Calculated properties

low-cristobalite SiO₂(101) (single-silanol coverage: 4.9 nm⁻²), band of the O-H stretch of weakly hydrogen-bonded OH bonded to Si (2 modes per cell) at the reacting site before the step O-HfCl3* + N2H4 → O-HfCl2(NHNH2)* + HCl (earlier: HfCl4 binds at O-H and loses Cl as HCl), 1.6 nm² per periodic cell
functional: r²SCAN+rVV10
⟨d⟩ of the stretching bonds: 0.963 Å
Cartesian force constant of the bonded pair projected onto the bond axis: 49.1 eV/Å²
H···Cl/O hydrogen-bond distance: 2.54 Å